Hf2VMoSi4 (Pmmm)
functional: PW91
electronic density of states near the Fermi level (within about 0.2 eV): 0.809 states/eV per atom

Ba2SrSO6 (Fm-3m, cubic)
functional: PET-MAD-S 1.6 (machine-learned potential)
frequency of the lowest Γ-point optical mode (negative values denote imaginary frequencies): 122.7 1/cm

ordered W0.5Mo0.5S2, atomically thin sheet
functional: HSE06@PBE
conduction band minimum below the vacuum level: 3.73 eV

Sr2PbGeO6 (P4/mmm)
functional: MACE-MPA-0 (machine-learned potential)
Hill-averaged shear modulus GH: 71.42 GPa
Hill-averaged Young's modulus: 180.3 GPa
elastic modulus C11: 238.8 GPa
elastic modulus C12: 75.65 GPa
elastic modulus C13: 68.12 GPa
elastic modulus C33: 235.4 GPa